| crystal | space group | case | method | remark | result |
|---|---|---|---|---|---|
| monoclinic hafnia | No. 14 | interstitial F atom adjacent to an interstitial H atom, in its lowest form at each charge | r²SCAN | the supercell may bias an open shell's anisotropy; not checked against measurements | algebraically smallest eigenvalue of Pij, the elastic dipole tensor, in the +1 charge state with EF at the valence-band edge (positive if the crystal expands) -1.3 eV; intermediate principal double-force moment of the defect (elastic dipole, positive = expansive), charge +1, Fermi level at the top of the valence band 3.1 eV; elastic dipole tensor, max. principal value (q = +1, EF at VBM, > 0 for expansion) 9.3 eV |
| monoclinic zirconium dioxide | No. 14 | Si at the Zr position adjacent to a vacancy on the O sublattice, in its lowest form at each charge | r²SCAN | not checked against measurements | algebraically smallest eigenvalue of Pij, the elastic dipole tensor, in the 0 charge state (positive if the crystal expands) 0.4 eV; intermediate eigenvalue of the elastic dipole tensor in charge state 0 (positive for lattice expansion) 2.4 eV; highest principal component of the elastic dipole tensor, P_max (charge state 0, positive for expansion of the host) 6.6 eV |
| wurtzite BeO | P63mc | vacancy of O next to a vacancy of O, in its lowest form at each charge | DD-r2SCAN | not checked against measurements | algebraically smallest eigenvalue of Pij, the elastic dipole tensor, in the +2 charge state with EF at the valence-band edge (positive if the crystal expands) 1.1 eV; intermediate principal double-force moment of the defect (elastic dipole, positive = expansive), charge +2, Fermi level at the top of the valence band 2.3 eV; elastic dipole tensor, max. principal value (q = +2, EF at VBM, > 0 for expansion) 11.7 eV |
| MnP-type nickel monosilicide | No. 62 | As at the Si position adjacent to a vacancy on the Si sublattice, in the lowest form on its migration path | PBEsol | not checked against measurements | lowest principal elastic dipole moment (positive sign: defect expands the lattice) -5.0 eV; P2, elastic dipole tensor eigenvalue with P1 ≤ P2 ≤ P3 (positive for expansion) -3.5 eV; largest principal value of the elastic dipole tensor (positive for lattice expansion) 1.0 eV |
| 4H-SiC | P63mc | P on Si's site next to a vacancy of Si, in the lowest form on its migration path | PBEsol | a rival form or path lies close; not checked against measurements | algebraically smallest eigenvalue of Pij, the elastic dipole tensor, in the +1 charge state with EF at the valence-band edge (positive if the crystal expands) -31.9 eV; intermediate principal double-force moment of the defect (elastic dipole, positive = expansive), charge +1, Fermi level at the top of the valence band -5.7 eV; elastic dipole tensor, max. principal value (q = +1, EF at VBM, > 0 for expansion) -3.4 eV |
| wurtzite GaN | P63mc | Zr on Ga's site next to a vacancy of Ga, in the lowest form on its migration path | HSE06 | a rival form or path lies close; not checked against measurements | algebraically smallest eigenvalue of Pij, the elastic dipole tensor, in the -2 charge state with EF at the valence-band edge (positive if the crystal expands) 1.6 eV; intermediate principal double-force moment of the defect (elastic dipole, positive = expansive), charge -2, Fermi level at the top of the valence band 13.6 eV; elastic dipole tensor, max. principal value (q = -2, EF at VBM, > 0 for expansion) 15.2 eV |
| anatase (titania) | - | interstitial C atom, in the lowest form on its migration path | r²SCAN | not checked against measurements | algebraically smallest eigenvalue of Pij, the elastic dipole tensor, in the +4 charge state with EF at the valence-band edge (positive if the crystal expands) 16.3 eV; intermediate principal double-force moment of the defect (elastic dipole, positive = expansive), charge +4, Fermi level at the top of the valence band 18.0 eV; elastic dipole tensor, max. principal value (q = +4, EF at VBM, > 0 for expansion) 19.3 eV |
| theta-copper dialuminide | No. 140 | Pt at the Al position | PBEsol | not checked against measurements | lowest principal elastic dipole moment (positive sign: defect expands the lattice) -6.0 eV; P2, elastic dipole tensor eigenvalue with P1 ≤ P2 ≤ P3 (positive for expansion) -1.8 eV; largest principal value of the elastic dipole tensor (positive for lattice expansion) 1.0 eV |
| 2H-aluminum nitride | - | vacancy on the Al sublattice adjacent to an interstitial H atom, in its lowest form at each charge | HSE06 | not checked against measurements | algebraically smallest eigenvalue of Pij, the elastic dipole tensor, in the -2 charge state with EF at the valence-band edge (positive if the crystal expands) -7.1 eV; intermediate principal double-force moment of the defect (elastic dipole, positive = expansive), charge -2, Fermi level at the top of the valence band 13.4 eV; elastic dipole tensor, max. principal value (q = -2, EF at VBM, > 0 for expansion) 14.7 eV |
| zircon-type hafnium orthosilicate | - | oxygen–silicon divacancy, in its lowest form at each charge | r²SCAN | the supercell may bias an open shell's anisotropy; not checked against measurements | algebraically smallest eigenvalue of Pij, the elastic dipole tensor, in the -3 charge state with EF at the valence-band edge (positive if the crystal expands) 9.2 eV; intermediate principal double-force moment of the defect (elastic dipole, positive = expansive), charge -3, Fermi level at the top of the valence band 9.9 eV; elastic dipole tensor, max. principal value (q = -3, EF at VBM, > 0 for expansion) 18.6 eV |
| quartz (silicon dioxide) | No. 154 | interstitial Pt atom, in the lowest form on its migration path | HSE06 | a rival form or path lies close; not checked against measurements | algebraically smallest eigenvalue of Pij, the elastic dipole tensor, in the 0 charge state (positive if the crystal expands) 0.2 eV; intermediate eigenvalue of the elastic dipole tensor in charge state 0 (positive for lattice expansion) 3.1 eV; highest principal component of the elastic dipole tensor, P_max (charge state 0, positive for expansion of the host) 12.4 eV |
| C | Fd-3m | Si on C's site next to a vacancy of C, in its lowest form at each charge | DD-r2SCAN | - | algebraically smallest eigenvalue of Pij, the elastic dipole tensor, in the 0 charge state (positive if the crystal expands) -18.1 eV; intermediate eigenvalue of the elastic dipole tensor in charge state 0 (positive for lattice expansion) 23.9 eV; highest principal component of the elastic dipole tensor, P_max (charge state 0, positive for expansion of the host) 23.9 eV |
| diamond cubic silicon | - | substitutional Zn adjacent to an interstitial Cu atom, in its lowest form at each charge | HSE06 | the spin is unsure | algebraically smallest eigenvalue of Pij, the elastic dipole tensor, in the +1 charge state with EF at the valence-band edge (positive if the crystal expands) 2.4 eV; intermediate principal double-force moment of the defect (elastic dipole, positive = expansive), charge +1, Fermi level at the top of the valence band 2.4 eV; elastic dipole tensor, max. principal value (q = +1, EF at VBM, > 0 for expansion) 12.3 eV |
| beta-silicon nitride | No. 176 | Bi at the Si position, in its lowest form at each charge | HSE06 | not checked against measurements | algebraically smallest eigenvalue of Pij, the elastic dipole tensor, in the +1 charge state with EF at the valence-band edge (positive if the crystal expands) 19.7 eV; intermediate principal double-force moment of the defect (elastic dipole, positive = expansive), charge +1, Fermi level at the top of the valence band 22.0 eV; elastic dipole tensor, max. principal value (q = +1, EF at VBM, > 0 for expansion) 22.2 eV |
| wurtzite zinc(II) oxide | No. 186 | Ga at the Zn position, in its lowest form at each charge | r²SCAN | not checked against measurements | algebraically smallest eigenvalue of Pij, the elastic dipole tensor, in the +1 charge state with EF at the valence-band edge (positive if the crystal expands) 0.8 eV; intermediate principal double-force moment of the defect (elastic dipole, positive = expansive), charge +1, Fermi level at the top of the valence band 1.8 eV; elastic dipole tensor, max. principal value (q = +1, EF at VBM, > 0 for expansion) 1.8 eV |
| zinc-blende gallium(III) arsenide | - | arsenic–gallium divacancy, in its lowest form at each charge | DD-r2SCAN | - | algebraically smallest eigenvalue of Pij, the elastic dipole tensor, in the -2 charge state with EF at the valence-band edge (positive if the crystal expands) -18.2 eV; intermediate principal double-force moment of the defect (elastic dipole, positive = expansive), charge -2, Fermi level at the top of the valence band -8.7 eV; elastic dipole tensor, max. principal value (q = -2, EF at VBM, > 0 for expansion) -6.9 eV |
| β-gallium(III) oxide | - | interstitial Au atom, in the lowest form on its migration path | HSE06 | not checked against measurements | algebraically smallest eigenvalue of Pij, the elastic dipole tensor, in the +1 charge state with EF at the valence-band edge (positive if the crystal expands) 15.4 eV; intermediate principal double-force moment of the defect (elastic dipole, positive = expansive), charge +1, Fermi level at the top of the valence band 21.6 eV; elastic dipole tensor, max. principal value (q = +1, EF at VBM, > 0 for expansion) 25.7 eV |
| zinc-blende InP | F-43m | interstitial O, in its lowest form at each charge | HSE06 | - | algebraically smallest eigenvalue of Pij, the elastic dipole tensor, in the 0 charge state (positive if the crystal expands) 3.0 eV; intermediate eigenvalue of the elastic dipole tensor in charge state 0 (positive for lattice expansion) 3.2 eV; highest principal component of the elastic dipole tensor, P_max (charge state 0, positive for expansion of the host) 12.2 eV |
| c-boron nitride | - | C at the N position adjacent to an interstitial H atom, in its lowest form at each charge | r²SCAN | the pair may not be bound; not checked against measurements | algebraically smallest eigenvalue of Pij, the elastic dipole tensor, in the -2 charge state with EF at the valence-band edge (positive if the crystal expands) 15.4 eV; intermediate principal double-force moment of the defect (elastic dipole, positive = expansive), charge -2, Fermi level at the top of the valence band 16.5 eV; elastic dipole tensor, max. principal value (q = -2, EF at VBM, > 0 for expansion) 21.2 eV |
| MgO (magnesia) | No. 225 | F at the O position adjacent to a vacancy on the Mg sublattice, in its lowest form at each charge | HSE06 | the supercell may bias an open shell's anisotropy; not checked against measurements | algebraically smallest eigenvalue of Pij, the elastic dipole tensor, in the 0 charge state (positive if the crystal expands) -0.7 eV; intermediate eigenvalue of the elastic dipole tensor in charge state 0 (positive for lattice expansion) 3.4 eV; highest principal component of the elastic dipole tensor, P_max (charge state 0, positive for expansion of the host) 3.4 eV |
| α-quartz germania | - | vacancy on the O sublattice adjacent to an interstitial H atom, in its lowest form at each charge | r²SCAN | not checked against measurements | algebraically smallest eigenvalue of Pij, the elastic dipole tensor, in the +1 charge state with EF at the valence-band edge (positive if the crystal expands) -6.2 eV; intermediate principal double-force moment of the defect (elastic dipole, positive = expansive), charge +1, Fermi level at the top of the valence band -2.4 eV; elastic dipole tensor, max. principal value (q = +1, EF at VBM, > 0 for expansion) 1.7 eV |
| theta-Al2O3 | C2/m | Mg on Al's site next to interstitial H, in its lowest form at each charge | r²SCAN | the pair may not be bound; not checked against measurements | algebraically smallest eigenvalue of Pij, the elastic dipole tensor, in the -2 charge state with EF at the valence-band edge (positive if the crystal expands) 12.2 eV; intermediate principal double-force moment of the defect (elastic dipole, positive = expansive), charge -2, Fermi level at the top of the valence band 13.4 eV; elastic dipole tensor, max. principal value (q = -2, EF at VBM, > 0 for expansion) 17.7 eV |
| bixbyite indium(III) oxide | No. 206 | Mn at the In position, in its lowest form at each charge | DD-r2SCAN | the supercell may bias an open shell's anisotropy; not checked against measurements | algebraically smallest eigenvalue of Pij, the elastic dipole tensor, in the 0 charge state (positive if the crystal expands) -10.4 eV; intermediate eigenvalue of the elastic dipole tensor in charge state 0 (positive for lattice expansion) -6.4 eV; highest principal component of the elastic dipole tensor, P_max (charge state 0, positive for expansion of the host) -2.9 eV |
| CaF2 (calcium fluoride) | No. 225 | O at the F position adjacent to an interstitial H atom, in its lowest form at each charge | HSE06 | not checked against measurements | algebraically smallest eigenvalue of Pij, the elastic dipole tensor, in the 0 charge state (positive if the crystal expands) 0.6 eV; intermediate eigenvalue of the elastic dipole tensor in charge state 0 (positive for lattice expansion) 3.0 eV; highest principal component of the elastic dipole tensor, P_max (charge state 0, positive for expansion of the host) 3.0 eV |